In3As2Sb (space group P-3m1) (+2.4% uniaxial strain along [0001]) was studied in DFT-r2SCAN, where its electronic DOS in a window of about ±0.2 eV centered on the Fermi energy equals 0.445 states/eV per atom, its energy relative to the unstrained structure equals 3.065 meV/atom and its uniaxial stress (+ tensile, − compressive) equals 1.711 GPa. monoclinic InAl₃STe₅ (space group Cm, No. 8) was studied in r2SCAN+rVV10, where its transverse elastic wave velocity in the polycrystal equals 1.761 km/s and its Debye temperature (elastic) equals 186.9 K. orthorhombic Ca₃PSb (space group Pmmn, No. 59) (using the Sr₃PSb cell parameters) was studied in DFT-HSE06, where its computed bandgap equals 1.44 eV. trigonal Ti₃MoAl₂ (space group P3̄m1, No. 164) (uniaxial [0001] strain of +1.5%, laterally clamped) was studied in DFT (LDA) (remark: doubtful: the average over energy may be far from the value at the Fermi level itself, and can even change the other way), where its electronic DOS in a window of about ±0.2 eV centered on the Fermi energy equals 0.494 states/eV per atom. rhombohedral Sr₃Bi₂Se₆ (space group R3̄m, No. 166) (-1.2% strain applied along the [11̄00] axis) was studied in rev-vdW-DF2, where its electron effective mass equals 0.22 m₀. trigonal Sr₂AlGaSn₂H₂ (space group P3m1, No. 156) was studied in DFT-PBEsol, where its volume equals 21.4 A^3/atom. Within LDA+SOC, cubic UNi₄Zn (space group F4̄3m, No. 216) ((001) plane strained biaxially by +1.6%) is found to have a volume of 12.7 A^3/atom. Within DFT-r2SCAN, rhombohedral HgMgSe₂ (space group R3m, No. 160) (using the HgMgS₂ cell parameters) is found to have a computed bandgap of 0.96 eV. orthorhombic K₃TaSeTe₃ (space group Cmc2₁, No. 36) (39% unlike-species pairs, Cm ordering) was studied in DFT-PBEsol, where its electron effective mass equals 0.91 m₀. triclinic CuV₂O₆ (space group P1̄, No. 2) ((001) plane strained biaxially by -1.6%) was studied in DFT-HSE06, where its net magnetization equals 0.11 μ_B/atom. Ca2In (space group P-62m) was studied in r2SCAN+SOC (remark: doubtful), where its electronic DOS in a window of about ±0.2 eV centered on the Fermi energy equals 0.488 states/eV per atom. tetragonal InAu₂Sb (space group P4/mmm, No. 123) (+0.5% strain applied along the [100] axis) was studied in DFT-r2SCAN, where its computed bandgap equals 0.00 eV. rhombohedral Mg₂InVO₆ (space group R3, No. 146) was studied in DFT-PBEsol, where its ΔHf equals -2.36 eV/atom. monoclinic ZrTi₂SnS₈ (space group C2/m, No. 12) was studied in PET-MAD-S 1.6 (machine-learned potential), where its volume equals 21.9 A^3/atom. Within DFT-PBEsol, orthorhombic AgSbS₂ (space group Pnma, No. 62) ((010) plane strained biaxially by -0.5%) is found to have a harmonic mean of the directional hole effective masses of 1.378 m₀, an energy relative to the unstrained structure of 0.304 meV/atom and an avg. in-plane stress (+ = tension) of -0.383 GPa. triclinic C₄H₆N₂O₄ (space group P1̄, No. 2) (at a pressure of 2 GPa) was studied in DFT (LDA) (remark: doubtful), where its harmonic mean of the directional hole effective masses equals 3.081 m₀. monoclinic Ag₃P₁₁ (space group Cm, No. 8) ((100) plane strained biaxially by -2%) was studied in DFT-r2SCAN, where its median photon energy of the optical transitions equals 4.167 eV, its energy relative to the unstrained structure equals 6.425 meV/atom and its avg. in-plane stress (+ = tension) equals -2.515 GPa. Within revTPSS, monoclinic Ni₃S₄ (space group C2/m, No. 12) is found to have an electronic DOS in a window of about ±0.2 eV centered on the Fermi energy of 0.600 states/eV per atom. orthorhombic CsInZnSe₂ (space group Cmme, No. 67) was studied in GW (G0W0@r2SCAN), where its computed bandgap equals 0.47 eV. Within PET-OMat-S (machine-learned potential), tetragonal TaNbS₈ (space group P422, No. 89) is found to have a volume of 18.6 A^3/atom. Within DFT-r2SCAN, FeNi4In5 (space group P4/mmm) is found to have a computed bandgap of 0.00 eV. Within DFT-r2SCAN, monoclinic KNa₂Ag₃O₆ (space group C2/m, No. 12) is found to have an electron effective mass of 0.66 m₀. Within DFT-r2SCAN, rhombohedral Ga₅Al₂As₃Sb₄ (space group R3m, No. 160) is found to have a computed bandgap of 0.00 eV. hexagonal Sc₃RuIr₂Al₃ (space group P6̄2m, No. 189) (-2.4% strain applied along the [0001] axis) was studied in BLYP, where its electronic DOS in a window of about ±0.2 eV centered on the Fermi energy equals 0.787 states/eV per atom. monoclinic C₄H₃Cl₂NS (space group P2₁/c, No. 14) was studied in rVV10 (remark: without LO-TO splitting), where its maximum zone-center phonon frequency (no LO-TO splitting) equals 3147 cm-1. orthorhombic Na₂CuBr₄ (space group Cmmm, No. 65) was studied in PET-OMat-S (machine-learned potential), where its ΔHf equals -1.10 eV/atom. Hg4SnS4Te (space group R3m) was studied in rev-vdW-DF2, where its ΔHf equals -0.18 eV/atom. Within DFT-HSE06, rhombohedral HgInAsSe (space group R3m, No. 160) (shear strain of +2.25% between the [11̄00] and [112̄0] directions) is found to have a computed minimum direct energy gap of 0.172 eV. Within DFT-r2SCAN, monoclinic Tl₂RuCl₂Br₄ (space group C2/m, No. 12) is found to have a largest on-site spin moment of 1.510 μ_B, an electronic DOS in a window of about ±0.2 eV centered on the Fermi energy of 0.179 states/eV per atom and a spin polarisation in the vicinity of the Fermi level of -99.77 %. Within vdW-DF-C09, monoclinic RePt₃S₈ (space group C2/m, No. 12) is found to have a net magnetization of 0.13 μ_B/atom. CaHF (space group F-43m) was studied in DSH, where its median photon energy of the optical transitions equals 12.71 eV. rhombohedral Ga₄B₃N₇ (space group R3m, No. 160) was studied in PET-OMat-S (machine-learned potential) (remark: without LO-TO splitting), where its maximum zone-center phonon frequency (no LO-TO splitting) equals 1175 cm-1.